Simulation summary

crystal; symmetry; case; theory; remark; surface formation energy [J m⁻²]
B19 MoIr; -; (001) surface, 4.8 Å thin film; r2SCAN; -; 2.59
In3AsSb2; P3m1; (11-20) surface, 6.8 Å film; LDA; doubtful: it includes the strain energy of another functional's geometry; 0.58
Ir₂AlSi₂; P3̄m1, trigonal; (101̄0) surface, 10.7 Å thin film; PBE; doubtful: it includes the strain energy of another functional's geometry; 1.74
MoGeSi; I4mm, tetragonal; (100) surface, 6.6 Å thin film; PET-OMat-S (machine-learned potential); -; 2.11